Relaxed structures from a DFT study of interstitial Ru in Ga3AlAs4 (P-43m)

They can include metastable forms and reference structures, such as a clean host or a free molecule. Learned potentials proposed many of the starting structures, and made any amorphous part.

A periodic cell (Al6As24Ga18Ru, charge +2), relaxed in r2SCAN:
49
Lattice="-5.6712 -5.6712 5.6712 -5.6712 5.6712 5.6712 -5.6712 0 -11.3425" pbc="T T T"
As -7.098 1.407 -7.091
Ga -8.637 -2.756 -5.785
Al -5.685 -0.01 -5.677
Ga -8.553 2.836 -5.714
As -9.903 -4.271 -4.267
As -7.102 -1.478 -4.271
As -9.941 1.406 -4.265
As -4.265 1.403 -4.272
As -12.759 4.245 -4.245
Ga -8.531 -0.024 -2.857
Ga -2.823 0.009 -2.855
Ga -11.356 -2.845 -2.841
Ga -5.566 -2.757 -2.757
Ga -11.356 2.815 -2.839
As -9.913 -1.454 -1.462
As -7.107 1.405 -1.456
As -4.206 -1.366 -1.372
As -12.815 1.406 -1.392
As -9.982 4.206 -1.388
Al -11.304 -0.068 -0.083
Ga -8.527 -2.854 -0.031
Al -5.7 0.01 -0.005
Ga -8.518 2.819 -0.031
As -12.767 -1.397 1.397
As -7.117 -1.432 1.38
Ru -12.766 1.403 1.398
As -9.975 1.401 1.409
As -4.271 1.414 1.402
As -7.115 4.241 1.391
Ga -5.711 -2.855 2.803
Ga -11.32 -2.833 2.844
Ga -8.542 -0.06 2.84
Ga -2.843 0.011 2.809
Ga -5.707 2.806 2.805
Ga -14.257 -0.11 2.902
As -4.334 -1.363 4.182
As -12.739 1.407 4.202
As -7.135 1.408 4.222
As -4.299 4.215 4.224
As -7.075 -4.265 4.255
As -9.916 -1.456 4.264
Al -5.664 5.628 5.645
Ga -8.501 -2.868 5.673
Al -11.323 -0.045 5.65
Al -5.717 0.015 5.661
Ga -8.496 2.817 5.678
As -7.093 -1.428 7.082
As -9.94 1.412 7.076
Ga -8.564 -0.06 8.498

A periodic cell (Al6As24Ga18Ru, charge +4), relaxed in r2SCAN:
49
Lattice="-5.6712 -5.6712 5.6712 -5.6712 5.6712 5.6712 -5.6712 0 -11.3425" pbc="T T T"
Ga -8.479 0.012 -8.519
As -7.082 1.417 -7.085
Ga -8.593 -2.707 -5.783
Al -5.656 0.031 -5.662
Ga -8.539 2.849 -5.718
Al -11.311 5.626 -5.689
As -9.876 -4.24 -4.273
As -7.089 -1.439 -4.25
As -9.93 1.422 -4.261
As -12.746 -1.418 -4.244
As -12.746 4.247 -4.234
Ga -11.33 -2.814 -2.821
Ga -8.527 0.023 -2.842
Ga -2.805 0.021 -2.847
Ga -11.337 2.827 -2.835
Ga -5.563 -2.7 -2.739
As -9.875 -1.439 -1.453
As -12.811 1.407 -1.372
As -7.09 1.417 -1.434
As -9.99 4.213 -1.369
As -4.168 -1.341 -1.339
Al -11.291 -0.076 -0.067
Ga -8.507 -2.833 -0.015
Al -5.694 0.018 0.01
Ga -8.504 2.844 -0.025
As -9.909 -4.249 1.419
As -12.756 -1.405 1.414
As -7.101 -1.422 1.4
Ru -12.762 1.406 1.423
As -9.977 1.432 1.439
As -4.249 1.424 1.419
As -7.101 4.251 1.407
Ga -5.692 -2.859 2.814
Ga -5.698 2.808 2.808
Ga -11.302 -2.825 2.869
Ga -14.248 -0.12 2.908
Ga -8.542 -0.061 2.85
As -4.337 -1.346 4.175
As -12.709 1.416 4.199
As -7.124 1.416 4.221
As -4.288 4.214 4.227
As -7.056 -4.257 4.275
As -9.899 -1.458 4.285
Ga -8.469 -2.861 5.686
Al -11.303 -0.049 5.664
Al -5.7 0.03 5.671
Ga -8.484 2.81 5.682
As -9.924 1.423 7.09
Ga -8.556 -0.064 8.502

A periodic cell (Al6As24Ga18Ru, atomic moments summing to 1.8 μB), relaxed in r2SCAN:
49
Lattice="-5.6712 -5.6712 5.6712 -5.6712 5.6712 5.6712 -5.6712 0 -11.3425" pbc="T T T"
As -7.087 1.422 -7.099
Ga -8.56 -2.787 -5.718
Al -5.667 0.022 -5.676
Ga -8.52 2.823 -5.683
As -9.959 -4.264 -4.256
As -7.084 -1.372 -4.26
As -9.938 1.42 -4.253
Ga -11.35 -2.828 -2.844
Ga -5.619 -2.786 -2.793
Ga -8.509 0.016 -2.836
Ga -2.821 0.005 -2.848
Ga -11.352 2.837 -2.839
Ga -5.657 2.826 -2.829
As -9.907 -1.431 -1.441
As -4.224 -1.392 -1.392
As -12.763 1.405 -1.438
As -7.085 1.419 -1.412
As -9.944 4.234 -1.394
Ga -8.502 -2.831 -0.003
Al -11.311 -0.038 -0.037
Al -5.678 0.007 0.008
Ga -8.494 2.838 0.004
As -9.911 -4.251 1.415
As -12.75 -1.452 1.405
As -7.087 -1.415 1.417
As -1.419 -1.416 1.413
Ru -12.754 1.413 1.41
As -9.904 1.405 1.408
As -4.252 1.42 1.413
As -7.078 4.253 1.42
Ga -5.679 -2.843 2.819
Ga -8.511 -0.013 2.844
Ga -2.825 0.01 2.822
Ga -5.676 2.825 2.834
Ga -14.216 -0.057 2.877
As -7.081 -4.256 4.246
As -4.279 -1.389 4.224
As -4.263 4.241 4.249
As -9.917 -1.429 4.259
As -12.749 1.41 4.284
As -7.091 1.413 4.255
Ga -8.498 -2.845 5.666
Al -11.326 -0.015 5.671
Al -5.684 0.006 5.68
Ga -8.496 2.824 5.681
Al -5.673 5.658 5.657
As -7.097 -1.417 7.083
As -9.924 1.415 7.087
Ga -8.525 -0.017 8.507

A periodic cell (Al6As24Ga18Ru, charge -2), relaxed in r2SCAN with forces of up to 0.11 eV/Å left:
49
Lattice="-5.6712 -5.6712 5.6712 -5.6712 5.6712 5.6712 -5.6712 0 -11.3425" pbc="T T T"
Ga -8.459 0.044 -8.516
As -7.059 1.454 -7.088
Ga -8.57 -2.666 -5.667
Al -5.61 0.079 -5.663
Al -11.336 -5.635 -5.635
Al -11.315 0.045 -5.635
Ga -8.477 2.806 -5.646
As -7.094 -1.248 -4.283
As -9.912 1.454 -4.207
As -10.105 -4.275 -4.078
Ga -11.342 -2.715 -2.779
Ga -14.129 0.035 -2.847
Ga -2.865 -0.035 -2.75
Ga -8.461 0.078 -2.784
Ga -11.331 2.909 -2.815
As -4.351 -1.494 -1.501
As -12.593 1.333 -1.516
As -15.536 -1.37 -1.375
As -9.835 -1.408 -1.399
As -7.029 1.453 -1.349
As -9.899 4.231 -1.347
Ga -8.449 -2.819 0.045
Al -11.222 -0.017 0.027
Al -5.571 -0.018 -0.006
Ga -8.451 2.843 0.069
Ru -13.559 0.825 0.713
As -12.656 -1.517 1.39
As -7.046 -1.37 1.45
As -1.418 -1.397 1.41
As -9.818 1.391 1.445
As -4.219 1.455 1.431
As -9.864 -4.221 1.458
As -7.052 4.29 1.467
Ga -12.07 2.174 2.117
Ga -5.664 -2.821 2.834
Ga -11.281 -2.816 2.898
Ga -8.429 0.039 2.898
Ga -5.631 2.872 2.873
Ga -14.142 -0.041 2.972
As -4.273 -1.346 4.215
As -7.061 -4.249 4.251
As -9.867 -1.382 4.297
As -7.048 1.475 4.318
As -12.717 1.4 4.371
Ga -8.554 2.932 5.644
Ga -8.455 -2.836 5.676
Al -11.282 0.02 5.738
As -7.076 -1.389 7.075
As -9.882 1.454 7.115

A periodic cell (Al6As24Ga18Ru, charge -4), relaxed in r2SCAN with forces of up to 0.12 eV/Å left:
49
Lattice="-5.6712 -5.6712 5.6712 -5.6712 5.6712 5.6712 -5.6712 0 -11.3425" pbc="T T T"
As -7.068 1.432 -7.152
Ga -8.572 -2.677 -5.658
Al -5.631 0.1 -5.683
Ga -8.504 2.676 -5.665
As -7.107 -1.205 -4.279
As -9.979 1.413 -4.205
As -10.172 -4.379 -4.019
Ga -14.131 0.006 -2.866
Ga -11.319 -2.722 -2.798
Ga -2.847 -0.068 -2.773
Ga -8.486 0.101 -2.779
Ga -11.374 2.873 -2.813
As -4.359 -1.523 -1.545
As -12.643 1.31 -1.521
As -15.526 -1.413 -1.386
As -9.878 -1.36 -1.363
As -7.034 1.455 -1.373
As -9.917 4.224 -1.363
As -7.05 -4.24 -1.27
Ga -8.485 -2.804 0.05
Al -16.97 0.017 0.014
Al -5.577 -0.049 -0.048
Al -11.278 0.034 0.095
Ga -8.46 2.837 0.053
Ru -13.575 0.861 0.744
As -12.757 -1.565 1.326
As -7.048 -1.368 1.423
As -4.23 1.422 1.377
As -7.037 4.265 1.446
As -9.883 -4.23 1.451
As -9.804 1.416 1.476
Ga -12.09 2.182 2.11
Ga -11.331 -2.798 2.846
Ga -5.668 -2.82 2.81
Ga -2.789 0.014 2.769
Ga -5.593 2.861 2.844
Ga -8.415 0.014 2.887
Ga -14.111 -0.03 2.981
As -7.038 -4.282 4.224
As -4.281 -1.362 4.199
As -9.883 -1.386 4.272
As -7.046 1.471 4.281
Ga -8.452 -2.867 5.625
Ga -8.565 2.909 5.624
Al -11.286 0.008 5.73
Al -5.682 0.018 5.676
As -7.094 -1.429 7.037
As -7.092 4.241 7.028
As -9.889 1.433 7.106

A periodic cell (Al6As24Ga18Ru, charge -3, atomic moments summing to 0.5 μB), relaxed in r2SCAN with forces of up to 0.11 eV/Å left:
49
Lattice="-5.6712 -5.6712 5.6712 -5.6712 5.6712 5.6712 -5.6712 0 -11.3425" pbc="T T T"
Ga -8.455 0.035 -8.536
As -7.059 1.451 -7.111
Ga -8.563 -2.668 -5.651
Al -5.619 0.095 -5.666
Al -11.321 -5.638 -5.636
Al -11.326 0.038 -5.643
Ga -8.481 2.757 -5.646
As -7.093 -1.222 -4.271
As -9.935 1.442 -4.2
As -10.126 -4.291 -4.071
Ga -14.125 0.025 -2.852
Ga -11.328 -2.714 -2.779
Ga -2.857 -0.039 -2.756
Ga -8.466 0.097 -2.777
Ga -11.347 2.891 -2.806
As -4.35 -1.5 -1.516
As -12.609 1.319 -1.514
As -15.525 -1.38 -1.37
As -9.845 -1.385 -1.376
As -7.025 1.46 -1.354
As -9.905 4.235 -1.352
As -7.039 -4.255 -1.276
Al -5.565 -0.025 -0.016
Ga -8.453 -2.811 0.056
Al -11.235 0.011 0.065
Ga -8.451 2.844 0.064
Ru -13.556 0.841 0.734
As -12.69 -1.537 1.364
As -7.035 -1.364 1.446
As -1.414 -1.408 1.395
As -4.22 1.45 1.418
As -9.871 -4.219 1.457
As -9.801 1.41 1.471
As -7.045 4.284 1.468
Ga -12.074 2.179 2.12
Ga -5.657 -2.816 2.832
Ga -11.299 -2.806 2.877
Ga -8.411 0.034 2.901
Ga -5.611 2.881 2.872
Ga -14.13 -0.023 2.978
As -7.05 -4.258 4.245
As -4.268 -1.348 4.217
As -9.871 -1.376 4.291
As -7.041 1.482 4.31
Ga -8.556 2.93 5.642
Ga -8.451 -2.84 5.659
Al -11.281 0.017 5.746
As -7.079 -1.402 7.064
As -9.88 1.449 7.116

A periodic cell (Al6As24Ga18Ru, charge +1, atomic moments summing to 0.9 μB), relaxed in r2SCAN:
49
Lattice="-5.6712 -5.6712 5.6712 -5.6712 5.6712 5.6712 -5.6712 0 -11.3425" pbc="T T T"
As -7.126 1.405 -7.072
Ga -8.664 -2.81 -5.724
Al -5.692 -0.019 -5.682
Ga -8.556 2.842 -5.681
As -10.035 -4.271 -4.255
As -7.099 -1.475 -4.274
As -4.263 1.409 -4.295
As -9.945 1.406 -4.244
Ga -8.519 -0.033 -2.855
Ga -2.83 0.011 -2.878
Ga -11.411 -2.836 -2.825
Ga -11.36 2.815 -2.812
As -9.927 -1.451 -1.46
As -7.08 1.4 -1.465
As -4.202 -1.393 -1.406
As -12.806 1.4 -1.376
As -9.955 4.211 -1.387
Ga -8.511 -2.855 -0.057
Al -11.273 -0.035 -0.042
Al -5.677 -0.003 -0.023
Ga -8.462 2.824 -0.032
As -12.768 -1.39 1.398
As -7.088 -1.444 1.368
Ru -12.774 1.4 1.399
As -9.861 1.394 1.387
As -4.27 1.409 1.401
As -7.081 4.255 1.388
Ga -5.705 -2.861 2.805
Ga -11.322 -2.828 2.82
Ga -8.485 -0.046 2.821
Ga -2.86 0.002 2.828
Ga -5.691 2.816 2.813
Ga -14.304 -0.059 2.854
Ga -11.212 2.867 2.851
As -7.105 -4.262 4.241
As -9.91 -1.435 4.234
As -4.331 -1.39 4.213
As -12.737 1.404 4.183
As -7.104 1.407 4.237
As -4.303 4.232 4.249
Al -11.324 -0.028 5.628
Ga -8.519 -2.852 5.664
Al -5.71 0.009 5.682
Ga -8.502 2.807 5.678
Al -5.728 5.629 5.654
As -7.125 -1.415 7.092
As -9.944 1.407 7.075
As -7.114 4.227 7.112
Ga -8.567 -0.033 8.52

A periodic cell (Al6As24Ga18Ru, charge +3, atomic moments summing to 0.8 μB), relaxed in r2SCAN:
49
Lattice="-5.6712 -5.6712 5.6712 -5.6712 5.6712 5.6712 -5.6712 0 -11.3425" pbc="T T T"
As -7.098 1.407 -7.101
Ga -8.624 -2.72 -5.791
Al -5.683 0.013 -5.678
Ga -8.56 2.833 -5.727
As -9.887 -4.265 -4.268
As -7.11 -1.455 -4.268
As -9.947 1.406 -4.273
As -4.255 1.4 -4.266
Ga -8.54 0.005 -2.851
Ga -11.357 2.821 -2.85
Ga -11.359 -2.827 -2.843
Ga -5.565 -2.723 -2.766
Ga -2.818 0.005 -2.847
As -9.902 -1.451 -1.47
As -4.197 -1.368 -1.36
As -12.816 1.41 -1.383
As -7.103 1.403 -1.447
As -10.001 4.203 -1.377
Al -11.31 -0.094 -0.077
Ga -8.527 -2.845 -0.027
Al -5.698 0.005 0
Ga -8.509 2.833 -0.032
As -12.775 -1.417 1.405
As -7.113 -1.438 1.382
Ru -12.78 1.406 1.406
As -9.988 1.406 1.407
As -4.271 1.412 1.403
As -7.114 4.243 1.396
Ga -5.714 -2.87 2.801
Ga -8.542 -0.074 2.836
Ga -2.838 0.006 2.806
Ga -5.706 2.803 2.801
Ga -11.309 -2.839 2.854
Ga -14.254 -0.137 2.908
As -4.348 -1.362 4.168
As -12.737 1.406 4.189
As -7.14 1.408 4.205
As -4.301 4.212 4.221
As -7.069 -4.266 4.268
As -9.914 -1.461 4.267
Al -5.661 5.614 5.649
Ga -8.496 -2.873 5.678
Al -11.319 -0.056 5.653
Al -5.725 0.017 5.655
Ga -8.493 2.802 5.674
As -7.095 -1.424 7.078
As -9.938 1.409 7.077
As -7.094 4.24 7.094
Ga -8.567 -0.07 8.498

A periodic cell (Al6As24Ga18Ru, charge -1, atomic moments summing to 0.9 μB), relaxed in r2SCAN with forces of up to 0.11 eV/Å left:
49
Lattice="-5.6712 -5.6712 5.6712 -5.6712 5.6712 5.6712 -5.6712 0 -11.3425" pbc="T T T"
As -7.11 1.333 -7.162
Ga -8.453 -2.853 -5.686
Al -5.685 -0.021 -5.685
Ga -8.479 2.776 -5.718
As -9.865 -4.265 -4.265
As -9.885 1.352 -4.291
As -7.057 -1.45 -4.247
As -4.277 1.371 -4.247
As -12.508 4.203 -4.233
Ga -11.345 -2.886 -2.862
Ga -8.511 -0.061 -2.865
Ga -5.682 2.818 -2.854
Ga -2.876 -0.071 -2.812
Ga -11.195 2.773 -2.802
As -7.163 1.437 -1.464
As -9.938 -1.463 -1.437
As -15.542 -1.447 -1.448
As -4.307 -1.435 -1.379
As -12.716 1.401 -1.446
As -9.878 4.245 -1.375
Al -5.811 0.029 -0.071
Ga -8.535 -2.879 0.008
Al -16.906 -0.018 -0.019
Al -11.337 -0.029 -0.021
Ga -8.509 2.82 0.049
Ru -4.551 -1.531 1.312
As -12.756 -1.45 1.381
As -7.175 -1.421 1.413
As -9.953 1.39 1.426
As -4.316 1.354 1.395
As -7.084 4.219 1.448
Ga -2.817 -0.166 2.705
Ga -14.159 -0.039 2.825
Ga -5.79 -2.937 2.924
Ga -8.548 -0.017 2.861
Ga -11.343 2.8 2.868
Ga -5.667 2.79 2.858
As -7.139 -4.343 4.316
As -9.958 -1.453 4.268
As -4.255 -1.481 4.254
As -12.77 1.379 4.264
As -7.123 1.409 4.28
Al -5.67 -0.032 5.636
Ga -8.551 -2.879 5.7
Al -11.357 -0.032 5.687
Ga -8.408 2.886 5.767
As -7.074 -1.453 7.061
As -9.953 1.382 7.095
Ga -8.474 -0.006 8.468

A periodic cell (Al6As24Ga18Ru, charge -1, atomic moments summing to 0.8 μB), relaxed in r2SCAN with forces of up to 0.18 eV/Å left:
49
Lattice="-5.6712 -5.6712 5.6712 -5.6712 5.6712 5.6712 -5.6712 0 -11.3425" pbc="T T T"
Ga -8.457 0.005 -8.513
As -9.894 -1.376 -7.087
As -7.041 1.423 -7.09
As -9.874 4.227 -7.055
Ga -8.512 -2.817 -5.685
Al -11.305 0.024 -5.661
Al -5.653 0 -5.66
Ga -8.472 2.808 -5.647
As -9.888 -4.264 -4.269
As -12.705 -1.458 -4.29
As -7.113 -1.395 -4.283
As -12.718 4.259 -4.266
As -9.896 1.424 -4.217
As -4.239 1.396 -4.233
Ga -11.307 -2.853 -2.864
Ga -5.672 -2.802 -2.88
Ga -2.702 0.021 -2.869
Ga -8.474 0.013 -2.808
Ga -5.651 2.811 -2.8
Ga -11.298 2.873 -2.825
Ga -13.97 -0.101 -2.715
As -4.27 -1.328 -1.571
As -7.091 -4.186 -1.41
As -9.955 -1.39 -1.447
As -7.052 1.392 -1.367
As -12.681 1.457 -1.362
As -9.888 4.264 -1.392
Ga -8.591 -2.818 -0.015
Al -5.618 -0.09 0.031
Al -16.981 0.015 -0.019
Al -11.302 0.008 0.04
Ga -8.47 2.827 0.019
Ru -5.277 -2.782 0.26
As -12.719 -1.437 1.43
As -7.194 -1.415 1.406
As -9.893 1.419 1.445
As -4.24 1.397 1.434
As -7.015 4.274 1.362
Ga -5.595 -2.786 2.825
Ga -14.135 -0.004 2.84
Ga -5.642 2.854 2.829
Ga -8.495 0.023 2.911
As -7.046 -4.203 4.26
As -9.938 -1.396 4.284
As -7.059 1.452 4.294
Ga -8.531 -2.849 5.669
Al -11.255 0.14 5.69
Ga -8.529 2.793 5.757
As -9.882 1.174 7.373

A periodic cell (Al6As24Ga18Ru, charge -2), relaxed in r2SCAN with forces of up to 0.18 eV/Å left:
49
Lattice="-5.6712 -5.6712 5.6712 -5.6712 5.6712 5.6712 -5.6712 0 -11.3425" pbc="T T T"
Ga -8.508 0.019 -8.484
As -7.059 1.384 -7.059
Al -11.336 -5.651 -5.673
Ga -8.529 -2.803 -5.69
Ga -8.475 2.826 -5.663
Al -5.662 -0.137 -5.644
Al -11.316 0.006 -5.636
As -9.917 -4.241 -4.26
As -12.749 -1.436 -4.251
As -4.288 1.392 -4.252
As -7.241 -1.343 -4.246
As -9.913 1.425 -4.238
Ga -11.361 2.877 -2.897
Ga -11.332 -2.846 -2.805
Ga -14.162 0.001 -2.835
Ga -2.853 0.002 -2.835
Ga -5.7 2.833 -2.849
Ga -8.556 0.025 -2.731
As -12.772 1.492 -1.456
As -9.928 4.279 -1.524
As -7.096 -4.218 -1.417
As -15.59 -1.415 -1.406
As -4.292 -1.401 -1.423
As -7.114 1.463 -1.371
As -10.002 -1.374 -1.348
Ga -8.565 -2.845 0.001
Al -5.688 0.019 0.001
Al -11.306 0.196 0.074
Ga -8.619 2.797 0.089
Ru -11.108 2.785 0.331
As -7.07 -1.463 1.398
As -12.726 -1.38 1.375
As -1.457 -1.372 1.38
As -4.271 1.417 1.448
As -7.109 4.259 1.41
As -9.777 1.204 1.654
Ga -5.661 -2.86 2.804
Ga -14.134 0.015 2.811
Ga -11.343 2.84 2.791
Ga -5.684 2.866 2.839
Ga -8.355 -0.122 2.985
As -7.084 -4.25 4.247
As -4.294 -1.401 4.224
As -9.934 -1.461 4.296
As -7.045 1.446 4.32
Ga -8.512 -2.867 5.699
Al -11.368 0.01 5.659
Ga -8.541 2.869 5.654
As -9.922 1.402 7.059

A periodic cell (Al6As24Ga18Ru, charge -1, atomic moments summing to 0.7 μB), relaxed in r2SCAN with forces of up to 0.14 eV/Å left:
49
Lattice="-5.6712 -5.6712 5.6712 -5.6712 5.6712 5.6712 -5.6712 0 -11.3425" pbc="T T T"
As -9.871 -1.411 -7.111
As -7.085 1.452 -7.143
Ga -8.4 -2.865 -5.772
Ga -8.542 2.865 -5.765
Al -11.284 0.001 -5.695
Al -5.668 0.041 -5.732
As -9.902 -4.194 -4.32
As -7.081 -1.366 -4.301
As -4.24 1.378 -4.274
As -9.919 1.468 -4.305
As -12.725 4.281 -4.285
Ga -11.354 -2.815 -2.914
Ga -5.665 -2.748 -2.861
Ga -8.532 0.019 -2.905
Ga -2.805 -0.007 -2.858
Ga -5.856 2.808 -2.876
Ga -14.062 0.084 -2.816
Ga -11.387 2.812 -2.826
As -9.934 -1.408 -1.524
As -9.929 4.314 -1.498
As -4.224 -1.379 -1.429
As -7.144 1.385 -1.421
As -12.583 1.315 -1.323
Ga -8.45 -2.794 -0.183
Ga -8.493 2.944 -0.085
Al -5.62 0.081 -0.046
Al -10.591 -0.652 0.73
As -6.895 -1.468 1.269
As -12.839 -1.423 1.356
As -4.216 1.437 1.411
As -9.874 1.603 1.386
As -7.058 4.296 1.371
Ru -9.156 -1.989 2.209
Ga -14.191 0.034 2.75
Ga -8.385 0.222 2.747
Ga -5.59 -2.829 2.806
Ga -2.814 0 2.803
Ga -5.629 2.892 2.779
As -7.074 -4.216 4.215
As -12.721 1.405 4.164
As -6.994 1.478 4.255
As -10.079 -1.491 4.367
Al -5.644 -5.636 5.637
Ga -8.476 2.874 5.649
Ga -8.494 -2.812 5.665
Al -11.33 0.091 5.679
As -7.074 -1.38 7.042
As -9.843 1.433 7.074
As -9.909 -1.349 9.849

A periodic cell (Al6As24Ga18Ru, charge -1, atomic moments summing to 0.9 μB), relaxed in r2SCAN:
49
Lattice="-5.6712 -5.6712 5.6712 -5.6712 5.6712 5.6712 -5.6712 0 -11.3425" pbc="T T T"
As -7.092 -1.389 -9.909
Ga -8.495 0.008 -8.466
As -9.931 -1.4 -7.073
As -7.105 1.411 -7.046
Al -11.324 0.031 -5.653
Ga -8.5 2.861 -5.662
Al -11.34 -5.628 -5.635
Ga -8.514 -2.808 -5.631
Al -5.647 0.047 -5.624
As -9.929 -4.23 -4.212
As -12.746 -1.372 -4.24
As -7.082 -1.372 -4.24
As -9.94 1.477 -4.229
Ga -11.393 -2.838 -2.811
Ga -14.187 0.025 -2.822
Ga -2.828 0.05 -2.824
Ga -8.56 0.062 -2.816
Ga -11.381 2.868 -2.796
As -15.594 -1.367 -1.373
As -9.998 -1.391 -1.43
As -4.233 -1.319 -1.363
Ru -6.881 -1.139 -1.391
As -12.783 1.436 -1.392
As -7.03 1.504 -1.368
As -9.959 4.268 -1.387
Ga -8.441 -2.781 -0.097
Al -11.351 0.039 0.021
Ga -8.485 2.882 0.015
Al -5.532 0.181 0.103
As -9.861 -4.177 1.396
As -12.753 -1.402 1.41
As -7.028 -1.338 1.387
As -9.915 1.456 1.428
As -4.163 1.539 1.507
As -7.074 4.282 1.465
Ga -11.316 -2.805 2.83
Ga -5.668 -2.805 2.813
Ga -14.209 -0.053 2.837
Ga -8.484 0.024 2.82
Ga -11.35 2.803 2.886
Ga -5.669 2.888 2.896
As -12.764 1.302 4.246
As -7.061 -4.218 4.265
As -9.895 -1.389 4.252
As -7.065 1.425 4.266
Ga -8.46 -2.775 5.662
Al -11.323 -0.024 5.694
Ga -8.502 2.865 5.655
As -9.917 1.439 7.083

A periodic cell (Al6As24Ga18Ru, charge -2), relaxed in r2SCAN with forces of up to 0.14 eV/Å left:
49
Lattice="-5.6712 -5.6712 5.6712 -5.6712 5.6712 5.6712 -5.6712 0 -11.3425" pbc="T T T"
Ga -8.468 -0.003 -8.52
As -7.026 1.38 -7.103
Ga -8.534 -2.822 -5.738
Al -5.619 -0.127 -5.702
Al -11.285 -0.01 -5.669
Ga -8.448 2.795 -5.681
As -9.896 -4.256 -4.289
As -12.722 -1.448 -4.29
As -7.209 -1.353 -4.333
As -9.883 1.396 -4.259
As -4.264 1.375 -4.27
Ga -5.691 -2.81 -2.875
Ga -14.121 -0.007 -2.86
Ga -2.809 -0.026 -2.88
Ga -5.671 2.827 -2.864
Ga -11.32 2.875 -2.93
Ga -11.304 -2.845 -2.843
Ga -8.504 -0.006 -2.765
As -4.25 -1.414 -1.455
As -12.735 1.497 -1.478
As -9.881 4.233 -1.523
As -7.094 -4.237 -1.431
As -15.54 -1.424 -1.424
As -9.969 -1.385 -1.377
As -7.079 1.433 -1.385
Ga -8.553 -2.864 -0.022
Al -5.635 0.001 -0.029
Al -11.285 0.171 0.046
Ga -8.603 2.693 0.126
Ru -11.035 2.724 0.346
As -7.023 -1.491 1.345
As -12.709 -1.407 1.348
As -1.426 -1.394 1.34
As -4.235 1.404 1.426
As -7.07 4.224 1.368
As -9.9 1.112 1.778
Ga -5.631 -2.886 2.762
Ga -14.122 -0.01 2.787
Ga -5.632 2.873 2.816
Ga -8.269 -0.129 2.925
As -7.052 -4.27 4.209
As -4.277 -1.414 4.176
As -9.873 -1.472 4.251
As -6.992 1.441 4.287
Al -11.329 -0.016 5.611
Ga -8.511 2.841 5.617
Ga -8.483 -2.889 5.664
As -9.889 1.376 7.023
Al -11.308 0.005 11.306

A periodic cell (Al6As24Ga18Ru, charge -2), relaxed in r2SCAN with forces of up to 0.13 eV/Å left:
49
Lattice="-5.6712 -5.6712 5.6712 -5.6712 5.6712 5.6712 -5.6712 0 -11.3425" pbc="T T T"
As -7.168 1.405 -7.077
Ga -8.686 2.969 -5.846
Ga -8.532 -2.818 -5.652
Al -5.732 0.005 -5.655
As -9.939 1.424 -4.314
As -9.872 -4.258 -4.192
As -7.112 -1.412 -4.211
As -4.271 1.395 -4.243
Ga -11.354 2.836 -2.902
Ga -11.383 -2.879 -2.818
Ga -14.094 0.017 -2.82
Ga -8.574 -0.008 -2.839
Ga -2.809 -0.019 -2.831
Ga -5.711 2.778 -2.802
As -4.279 -1.429 -1.456
As -9.997 -1.415 -1.394
As -7.161 1.38 -1.392
As -9.991 4.263 -1.416
As -7.079 -4.259 -1.332
As -12.694 1.508 -1.345
Ru -14.437 -0.316 -0.388
Ga -8.554 -2.831 0.009
Al -5.723 -0.067 -0.024
Al -16.889 -0.035 -0.036
Al -11.457 -0.047 0.048
Ga -8.601 2.822 -0.009
As -7.122 -1.452 1.444
As -4.257 1.3 1.353
As -9.973 1.365 1.427
As -7.145 4.153 1.415
As -12.804 -1.463 1.488
Ga -2.82 -0.063 2.809
Ga -5.751 2.559 2.799
Ga -11.366 2.794 2.847
Ga -5.682 -2.889 2.851
Ga -8.584 -0.069 2.859
Ga -14.147 -0.014 2.911
As -4.275 -1.429 4.242
As -7.099 -4.265 4.304
As -9.999 -1.457 4.3
As -7.186 1.304 4.294
Ga -8.543 -2.848 5.668
Al -5.694 -0.048 5.688
Ga -8.535 2.86 5.651
Al -11.35 -0.031 5.774
As -7.066 4.268 7.026
As -7.103 -1.453 7.087
As -9.881 1.433 7.089
As -10.412 -1.189 9.355

A periodic cell (Al6As24Ga18Ru, charge -1, atomic moments summing to 0.8 μB), relaxed in r2SCAN with forces of up to 0.12 eV/Å left:
49
Lattice="-5.6712 -5.6712 5.6712 -5.6712 5.6712 5.6712 -5.6712 0 -11.3425" pbc="T T T"
Ga -8.47 0.053 -8.52
As -7.061 1.444 -7.074
Al -11.345 -5.661 -5.653
Ga -8.492 -2.624 -5.723
Al -11.317 0.046 -5.641
Al -5.61 0.083 -5.642
Ga -8.483 2.814 -5.647
As -12.728 -1.407 -4.27
As -7.087 -1.246 -4.259
As -9.914 1.451 -4.211
As -10.087 -4.341 -4.052
Ga -14.135 0.005 -2.855
Ga -11.35 -2.741 -2.767
Ga -8.482 0.083 -2.77
Ga -11.321 2.926 -2.837
Ga -2.863 -0.032 -2.744
As -4.35 -1.499 -1.51
As -12.576 1.318 -1.544
As -15.544 -1.388 -1.386
As -9.839 -1.432 -1.392
As -7.034 1.465 -1.362
As -9.922 4.22 -1.319
Al -11.194 0.015 0.008
Al -5.565 -0.013 -0.022
Ga -8.436 -2.811 0.057
Ga -8.447 2.846 0.075
Ru -13.598 0.835 0.678
As -12.729 -1.461 1.435
As -7.04 -1.358 1.444
As -1.43 -1.394 1.413
As -4.221 1.457 1.423
As -9.858 -4.21 1.458
As -9.821 1.399 1.451
As -7.055 4.297 1.466
Ga -12.072 2.175 2.121
Ga -5.664 -2.826 2.823
Ga -11.272 -2.806 2.885
Ga -8.432 0.03 2.901
Ga -5.641 2.864 2.86
Ga -14.146 -0.029 3.055
As -4.278 -1.347 4.206
As -7.055 -4.244 4.253
As -9.866 -1.385 4.297
As -7.053 1.474 4.311
As -12.699 1.415 4.375
Ga -8.555 2.926 5.639
Ga -8.454 -2.839 5.674
Al -11.271 0.013 5.742
As -9.869 1.449 7.116
